First-principles data

Crystal  Space group  Case  Method  Remark  Result
Nb8Rh  I4/mmm  -  r2SCAN meta-GGA  -  average DOS within approximately ±0.2 eV of the Fermi level 0.844 states/eV per atom
MoWCoNi4Cu  #107  -  BEEF-vdW  -  average DOS within approximately ±0.4 eV of the Fermi level 1.352 states/eV per atom; spin polarisation near the Fermi level 20.64 %; maximum site-projected spin moment 1.245 μ_B
ordered CdS0.5Se0.125Te0.375  #8  Cd-site Ag (Ag_Cd) (site 4 of 8), doped with 12.5% silver  BEEF-vdW  -  theoretical largest energy gap near the Fermi level 0.377 eV; theoretical E_gap (HOMO-LUMO) 0.000 eV
Pt5Ni  -  (010)-cut slab, ~12 Å thick, outermost Pt replaced by Cu  HSE06 hybrid DFT  -  theoretical band-gap energy 0.0 eV
Sc6SiSe5(010) surface  #12  t_film = 5.7 Å  SevenNet-l3i5 (machine-learned potential)  -  surface energy γ 0.7 J m-2
AlSb  #136  neutral interstitial He atom (He_i), aluminum-rich, 32 atoms/cell  r2SCAN meta-GGA  -  E_form 0.4 eV
Ba6Au3SbAs2  Immm  -  HSE06 hybrid DFT  -  density 7.073 g/cm^3; average nearest-neighbour interatomic distance 3.465 angstrom; unit cell dimension a 5.713 angstrom; b lattice parameter 8.092 angstrom; lattice parameter c 17.13 angstrom; average distance from Sb to its 8 nearest neighbors 3.571 angstrom
Te  Pm-3m  (110) surface, 8.9 Å film  HSE06 hybrid DFT  -  average DOS within approximately ±0.2 eV of the Fermi level 0.741 states/eV per atom
RhNiAl2  P4/mmm  neutral Al-on-Ni antisite (next to 8 Al, 1 Ni and 5 Rh), 24-atom cell  HSE06 hybrid DFT  doubtful: the average over energy may be far from the value at the Fermi level itself, and can even change the other way  average DOS within approximately ±0.4 eV of the Fermi level 0.367 states/eV per atom
In6PAs5  #8  -  GFN1-xTB (tight binding)  -  bulk modulus K 55 GPa
Sr3AsSb(100) surface  #59  t_film = 9.5 Å  mBEEF  -  electron affinity 2.6 eV
CaIrCoSi2(100) surface  #119  t_film = 4.0 Å  PBEsol+SOC  -  average DOS within approximately ±0.2 eV of the Fermi level 0.897 states/eV per atom; maximum site-projected spin moment 0.479 μ_B; largest orbital moment magnitude on any atom 0.025 μ_B